r2SCAN + transition-state theory with a kT/h prefactor predicts that a vacant O site near the interface of (001)-oriented monoclinic HfO₂ on amorphous SiO₂ (0.7 Å into the monoclinic HfO2 from interface 1, total charge +2, reaction: H in the O vacancy + H on a nearby anion → the vacancy + H2) (remark: one path at one site in one model; not checked against measurements) has a log10 of the zero-point-corrected forward rate per second (at 125 °C) of 2.9, a log10 of the zero-point-corrected forward rate per second (at 400 °C) of 7.2, a log10 of the zero-point-corrected reverse rate per second (at 125 °C) of 9.0 and a log10 of the zero-point-corrected reverse rate per second (at 400 °C) of 10.9.

DFT (r2SCAN) gives an In atom (neighbours O at 1.99, 2.12 and 2.20 Å; H at 1.81 Å; nearest metal Ga at 3.17 Å; 1.81 Å from the defect) at an O vacancy holding one H (charge +1; as H on metal; the missing O was bonded to 3 In and 1 Zn; nearest metals In at 2.1 Å, In at 2.3 Å, In at 2.4 Å, Zn at 2.4 Å and Zn at 3.0 Å) in a-InGaZnO₄ (remark: such values missed their lab check, which had only other elements; a learned potential made the glass) a quadrupole coupling C_Q of ¹¹⁵In of -364 MHz and a field-gradient asymmetry η of 0.42.

rev-vdW-DF2 on r2SCAN+rVV10 geometries predicts that single Fe atom on free-standing ML h-BN with an N-rich 5-7 tilt grain boundary (N-N bonds, misorientation 21.8°) (remark: the same calculation in r2SCAN+rVV10 missed its lab check) has a binding energy (at its deepest site, against the free atom, positive if bound) of 1.80 eV, an energy relative to the free atom (at the transition state for passing through) of 0.47 eV, an energy relative to an adatom on the pristine sheet (at its deepest site) of -1.50 eV and an energy relative to an adatom on the pristine sheet (at the transition state for passing through) of 0.76 eV.

PBE0-D3(BJ)//ωB97X-D3(BJ) gives the gas-phase dissociative electron attachment e⁻ + ZnMe(OMe) → Zn(OMe)⁻ + CH3 (remark: not checked against measurements) a thermochemical threshold energy at 0 K of 1.51 eV.

HSE06-D3(BJ)//r2SCAN+rVV10 predicts that the etch step (*Si)3SiF + MeOH(g) → (*Si)3Si(OCH3) + HF(g) (MeOH replacing F) on Si(111), with one F on each top Si atom (1.15 nm² cell) (remark: its k-points omit Γ, so the gap may be too wide) has a theoretical gap of the thin slab with its surface states (before the step) of 1.74 eV, a highest occupied level of the slab (before the step, relative to vacuum) of -7.18 eV, a lowest unoccupied level of the slab (before the step, relative to vacuum) of -5.45 eV, a theoretical gap of the thin slab with its surface states (at the transition state) of 1.76 eV, a theoretical gap of the thin slab with its surface states (after the step, with any gaseous product gone) of 1.73 eV and a highest occupied level of the slab (after the step, with any gaseous product gone, relative to vacuum) of -6.68 eV.

RPBE on rescaled r2SCAN geometries predicts that a freestanding (100) thin film (t = 0.77 nm) of NiSi (space group No. 62) (12 atomic planes, both surfaces ending in Si 0.87 Å above the adjacent Ni plane as cut, ordered H overlayer adsorbed on the upper surface at a coverage of 5.4 atoms nm⁻²) (remark: this method missed its lab check on elements' work functions) has a work function (mean of the top and bottom faces) of 4.78 eV.

optB88-vdW//rev-vdW-DF2 gives the surface reaction CHOH_ads → CH_ads + OH_ads on tetragonal WSi₂(112), Si termination (remark: not checked against measurements; the surface itself rearranges) a reaction energy (each species adsorbed separately) of -1.98 eV.

r2SCAN+rVV10//rev-vdW-DF2 predicts that the reaction Co(CH2CHCH)(CO)3* → Co(CO)3* + CH2CHCH* on Co(0001) (remark: the same calculation in rev-vdW-DF2 missed its lab check; its magnetic state may differ from rev-vdW-DF2's; the saddle is mainly another motion than the bond's breaking) has an activation barrier from the adsorbed reactant of 0.29 eV.

r2SCAN+rVV10//rev-vdW-DF2 predicts that the reaction N2H4* → 2 NH2* on Ru(0001) precovered with 0.6 cymene per nm² (1.59 nm² cell, cymene: p-cymene) (remark: not checked against measurements) has a reaction energy (each species adsorbed separately) of -1.89 eV.

ωB97X-D3(BJ) predicts that gaseous AlCl3(py)⁺ (doublet, cation of: trichloro(pyridine)aluminium) has a largest Cl-Al-N angle of 113 degrees.

r2SCAN+rVV10 predicts that tetragonal (P42/nmc) ZrO2 with Er on 6.25% of the cation sites and compensating vacancies on 1.56% of the O sites (clamped to the polar phase's (111) plane at +2% biaxial strain, in its own lowest orientation, one quasi-random Zr30Er2O63 cell) (remark: the tetragonal cell is distorted, and is tetragonal only on average) has a density of 6.145 g/cm³ and an effective polar phonon frequency of 237 cm-1.

rev-vdW-DF2//r2SCAN+rVV10 gives the reaction O-H* + HfCl4 → O-HfCl3* + HCl at a full inhibitor layer of butanoic acid (bound by nPrCOOH + OH* → C4H7O2* + H2O; 3.4 per nm²), less one molecule per cell, on amorphous SiO₂ surface with an OH density of 4.1 nm⁻² (cell footprint 1.45 nm²) (remark: not checked against measurements; one patch of a glass that a learned potential made; the separated products may be too high; the slab has a lower form) a reaction energy (from the separated reactants to the separated products) of -0.43 eV.